Crystal & Case & Functional & Remark & Result \\
\hline
triply charged cation [Fe(C$_{3}$H$_{11}$N$_{2}$)(OH)(H$_{2}$O)$_{4}$]³⁺ in water & octahedral, sextet, ligand bound by 1 amine N, protonated at amine N; ligand, in any protonation state: 1,3-diaminopropane & ωB97M-V/SMD//B3LYP-D4 with no outer waters & - & IAO charge on Fe 1.89 e; intrinsic atomic orbital charge on the 1,3-diaminopropane ligand 1.19 e; average net charge per water ligand from IAO population analysis 0.12 e; partial charge on the hydroxide ligand from intrinsic atomic orbital analysis -0.55 e; IAO charge on the most positive H 0.448 e; electron spin population at the iron centre 4.29 \\
process HCl + SiH$_{2}$(SiH$_{3}$)$_{2}$ → H$_{2}$ + SiHCl(SiH$_{3}$)$_{2}$ in the aqueous phase & purely implicit solvation in pure water, undissociated molecules at 1 M & r2SCAN-D4/SMD//B3LYP-D4 & checked against only a few measurements & Gibbs free energy change for the reaction at 25 °C -60.9 kJ/mol \\
bare (110) face of NiAl & reaction RuCp2 → C10H9Ru* + H* (by C-H scission; RuCp2 = bis(cyclopentadienyl)ruthenium), in-plane cell area 0.92 nm², pressure of the gas 10 Pa & transition-state theory on rev-vdW-DF2//r2SCAN+rVV10 & this method missed its lab check on sticking probabilities; assumes that the H is carried off & base-10 logarithm of the per-site net rate in s⁻¹ at 150 °C, assuming no competing reactions -2.2; base-10 logarithm of the per-site net rate in s⁻¹ at 250 °C, assuming no competing reactions -1.7; base-10 logarithm of the per-site net rate in s⁻¹ at 350 °C, assuming no competing reactions -1.3; base-10 logarithm of the per-site net rate in s⁻¹ at 450 °C, assuming no competing reactions -1.0 \\
InGaZnO$_{4}$ in a low-density amorphous state at 4.75 g/cm³ & O atom (bonded to 2 In and 2 Ga; 3.17 Å from the defect) at an O vacancy holding one H (charge +1; as H on metal; the missing O was bonded to 1 In, 1 Ga and 1 Zn; nearest metals Zn at 1.8 Å, Ga at 2.2 Å, In at 2.2 Å, Ga at 3.2 Å and Zn at 3.7 Å) & r2SCAN meta-GGA & not checked against measurements; a learned potential made the glass; without the cell's charged background, about 0.2 eV higher per unit of positive charge; with the core hole its sign may differ & initial-state O 1s core-level binding energy shift relative to the O average in the defect-free film 0.38 eV; initial-state ΔBE(O 1s) vs. the same atom without the defect 0.03 eV \\
gas-phase reaction LaBr2 → LaBr + Br & - & ωB97M(2)//PBE0-D3(BJ) & not checked against measurements; a ground state's spin is unsure & DH_298 (bond dissociation enthalpy) 442.4 kJ/mol \\
conversion of adsorbed N$_{2}$H$_{4}$ and adsorbed chlorine into adsorbed NH$_{2}$NH and adsorbed HCl on Mo(110) & - & rev-vdW-DF2 & not checked against measurements & reaction energy for separately adsorbed reactants and products 1.23 eV \\
surface decomposition of CH$_{3}$CH(CH$_{3}$)C(CH$_{3}$)CH$_{3}$* to CH$_{3}$C(CH$_{3}$)C(CH$_{3}$)CH$_{3}$* + H* on the Al termination of RuAl(100) & - & rev-vdW-DF2 & not checked against measurements & reaction energy for separately adsorbed reactants and products 0.47 eV \\
reaction Ru(dmbd)(CO)3* → Ru(dmbd)(CO)2* + CO* on Ru(10-15) & dmbd: 2,3-dimethylbutadiene & optB88-vdW//rev-vdW-DF2 & the same calculation in rev-vdW-DF2 missed its lab check; it probably has a faster way to split & intrinsic activation energy of the surface step, from the adsorbed reactant 0.30 eV; transition-state energy relative to the gas-phase reactant -3.54 eV \\
polar o-ZrO$_{2}$ co-doped on the cation sublattice with Y (12.5%) and Mo (6.25%) & zero stress, one Zr$_{26}$Y$_{4}$Mo$_{2}$O$_{64}$ special quasirandom structure (SQS) & r2SCAN+rVV10 & - & average effective coordination number of O 3.2; mean bond length of oxygen atoms 2.124 Å \\
reaction Nb(CH3O)5(g) + 2 SiH3CH3(g) → NbSi2(s) + 5 HCHO(g) + 9/2 H2(g) + 2 CH4(g) & - & CCSD(T) with measured sublimation enthalpies and rev-vdW-DF2's formation energy of the solid & - & ΔH$_{rxn}$(298 K) 5.07 eV \\
Hf + Re system (two neutral atoms in free space) & pair energy minus the sum of the isolated-atom energies, lowest state found & scalar-relativistic LDA & not checked against measurements & interaction energy at a separation of 0.45 Å 7133.0 eV; interaction energy at a separation of 0.5 Å 5011.3 eV; interaction energy at a separation of 0.6 Å 2536.4 eV; interaction energy at a separation of 0.7 Å 1357.2 eV; interaction energy at a separation of 0.8 Å 760.7 eV; interaction energy at a separation of 0.9 Å 436.5 eV \\
hydrogenated amorphous silicon carbide (a-SiC:H, 42 at.% H, Si$_{40}$C$_{44}$H$_{60}$ cell) & one Kr atom, one cell's bottleneck, 9 Si/9 C ring, center 1.42 Å from nearest undisplaced glass atom, min. contact Kr–H 2.16 Å & PBE0-D3(BJ) on r2SCAN+rVV10 geometries & not checked against measurements; the glass is a bond-switching model & permeation activation energy E$_{P}$ (maximum along the most favorable pathway through the glass, measured from the free gas) 2.60 eV; E$_{a}$ for diffusion (highest transition state on the easiest route through the glass vs. the most stable site) 2.97 eV \\